Simulation summary

formula, case, theory, remark, log10 of the per-collision reaction probability at 100 °C in the high-pressure limit, log10 of the per-collision reaction probability at 200 °C in the high-pressure limit, log10 of the per-collision reaction probability at 300 °C in the high-pressure limit, log10 of the per-collision reaction probability at 400 °C in the high-pressure limit
gas-phase oxidative addition of CH3OH to Pt(CH2CHCH2)2 to form PtH(CH2CHCH2)2(CH3O), -, transition-state theory with Eckart tunneling on ωB97M-V//ωB97X-D3(BJ), this method missed its lab check on rates; may be far slower at low pressure, -31.4, -25.7, -22.0, -19.4
gas-phase reaction Rh(C2H4)2(acac) + CH3OH → RhH(C2H4)2(CH3O)(acac), acac: acetylacetonate, transition-state theory with Eckart tunneling on ωB97M-V//ωB97X-D3(BJ), this method missed its lab check on rates; may be far slower at low pressure, -27.6, -23.0, -19.9, -17.6
the gas-phase protolysis SiH(CH3)3 + CH3SH → SiH(CH3)2(SCH3) + CH4, -, transition-state theory with Eckart tunneling on ωB97M-V//ωB97X-D3(BJ), this method missed its lab check on rates, -35.5, -29.1, -24.9, -21.9
protonolysis reaction WO2(OH)Cl(g) + H2O(g) → WO2(OH)2(g) + HCl(g), -, transition-state theory with Eckart tunneling on ωB97M-V//ωB97X-D3(BJ), this method missed its lab check on rates, -10.1, -9.0, -8.2, -7.6
the gas-phase protolysis SiCl(CH3)3 + CH3C(O)OH → SiCl(CH3)2(OC(CH3)(O)) + CH4, -, transition-state theory with Eckart tunneling on ωB97M-V//ωB97X-D3(BJ), this method missed its lab check on rates, -26.2, -22.0, -19.3, -17.4
the gas-phase protolysis Ru(OH)2F3 + H2O → Ru(OH)3F2 + HF, -, transition-state theory with Eckart tunneling on ωB97M-V//ωB97X-D3(BJ), this method missed its lab check on rates, -5.4, -5.3, -5.1, -5.0
the gas-phase ligand exchange SiH3N(CH3)2 + BBr3 → SiH2BrN(CH3)2 + BHBr2, -, transition-state theory with Eckart tunneling on ωB97M-V//ωB97X-D3(BJ), not checked against measurements, -9.6, -9.0, -8.5, -8.2
the gas-phase oxygen transfer NbCp(CO)3 + N2O → NbOCp(CO)3 + N2, -, transition-state theory with Eckart tunneling on ωB97M-V//ωB97X-D3(BJ), "this method missed its lab check on rates; overstated, as the saddle lies below the reactants; a far lower saddle may exist", 0.0, -0.1, -0.4, -0.7
the gas-phase protolysis GeCl3NH2 + NH3 → GeCl2(NH2)2 + HCl, -, transition-state theory with Eckart tunneling on ωB97M-V//ωB97X-D3(BJ), this method missed its lab check on rates, -10.1, -9.1, -8.4, -7.9
protolytic ligand exchange Al(CH3CH(CH3)O)(CH3)(NH2) + NH3 → Al(CH3CH(CH3)O)(NH2)2 + CH4 in the gas phase, -, transition-state theory with Eckart tunneling on ωB97M-V//ωB97X-D3(BJ), this method missed its lab check on rates, -9.7, -8.7, -7.9, -7.3
protonolysis reaction PtCl2(CO)2(g) + HBr(g) → PtBrCl(CO)2(g) + HCl(g), -, transition-state theory with Eckart tunneling on ωB97M-V//ωB97X-D3(BJ), this method missed its lab check on rates, -12.5, -10.7, -9.5, -8.6
the gas-phase protolysis Ru(C2H5)Cp(CO)2 + PH3 → Ru(PH2)Cp(CO)2 + C2H6, -, transition-state theory with Eckart tunneling on ωB97M-V//ωB97X-D3(BJ), "this method missed its lab check on rates; part of the path wasn't followed, so the barrier may be higher", -32.0, -26.2, -22.3, -19.6
protonolysis reaction Zr(OH)2Cl2(g) + H2O(g) → Zr(OH)3Cl(g) + HCl(g), -, transition-state theory with Eckart tunneling on ωB97M-V//ωB97X-D3(BJ), this method missed its lab check on rates, -7.1, -6.5, -6.0, -5.7
the gas-phase protolysis Ti(CH3)Cl3 + (CH3)2NNH2 → Ti(CH3N(CH3)NH)(CH3)Cl2 + HCl, -, transition-state theory with Eckart tunneling on ωB97M-V//ωB97X-D3(BJ), this method missed its lab check on rates, -9.7, -9.0, -8.6, -8.2
gas-phase protolysis Ti(CH3)2Cp2 + N2H4 → Ti(NH2NH)(CH3)Cp2 + CH4, -, transition-state theory with Eckart tunneling on ωB97M-V//ωB97X-D3(BJ), this method missed its lab check on rates, -21.0, -18.0, -15.9, -14.4
the gas-phase reaction Hf(CH3O)(MeCp)2(CH3) + SiH3OSiOSiH3 → Hf(Si(CH3)(OSiH3)2)(CH3O)(MeCp)2, "second reactant: a molecular model of a twofold Si, which is a silylene; surface modeled: silica", transition-state theory with Eckart tunneling on ωB97M-V//ωB97X-D3(BJ), "not checked against measurements; overstated, as the saddle lies below the reactants", -6.5, -6.7, -6.8, -6.9
formation of [Cu(C2H5)(acac)I] from [Cu(acac)] and CH3CH2I by gas-phase oxidative addition, acac: acetylacetonate, transition-state theory with Eckart tunneling on ωB97M-V//ωB97X-D3(BJ), "this method missed its lab check on rates; overstated, as the saddle lies below the reactants; may be far slower at low pressure; backside and radical paths weren't searched", -2.4, -3.0, -3.4, -3.7
gas-phase oxidative addition of PH3 to Ni(CO)3 to form NiH(PH2)(CO)3, -, transition-state theory with Eckart tunneling on ωB97M-V//ωB97X-D3(BJ), this method missed its lab check on rates; a far lower saddle may exist; may be far slower at low pressure, -20.9, -17.3, -14.9, -13.3
homogeneous gas reaction in which MoI4 and SiH2Cl2 swap ligands to yield MoHI3 and SiHCl2I, -, transition-state theory with Eckart tunneling on ωB97M-V//ωB97X-D3(BJ) (ωB97X-V for some structures), not checked against measurements, -17.5, -15.0, -13.3, -12.1
gas-phase reaction Sn(N(CH3)2)4 + CH3 → Sn(CH3NCH2)(N(CH3)2)3 + CH4, -, transition-state theory with Eckart tunneling on ωB97M-V//ωB97X-D3(BJ), -, -7.4, -6.7, -6.1, -5.7
gas-phase abstraction Rh(EtCp)(CO)2 + H → Rh(cyclo[C(CH2CH2)CHCHCHCH])(CO)2 + H2, -, transition-state theory with Eckart tunneling on ωB97M-V//ωB97X-D3(BJ), not checked against measurements, -7.7, -6.6, -5.9, -5.3
the gas-phase protolysis TaH2(CH3O)3 + H2 → TaH3(CH3O)2 + CH3OH, -, transition-state theory with Eckart tunneling on ωB97M-V//ωB97X-D3(BJ), this method missed its lab check on rates, -19.6, -16.3, -14.1, -12.5
gas-phase ligand exchange Mo((CH3)3CN)2(N(CH3)2)2 + SiH2Cl2 → MoH((CH3)3CN)2(N(CH3)2) + SiHCl2N(CH3)2, -, transition-state theory with Eckart tunneling on ωB97M-V//ωB97X-D3(BJ), "not checked against measurements; overstated, as the saddle lies below the reactants", -7.9, -7.9, -7.9, -7.9
gas-phase ligand exchange Ru(CH3)Cp(CO)2 + SiH3N(CH3)2 → Ru(N(CH3)2)Cp(CO)2 + SiH3CH3, -, transition-state theory with Eckart tunneling on ωB97M-V//ωB97X-D3(BJ), not checked against measurements, -41.9, -34.6, -29.8, -26.4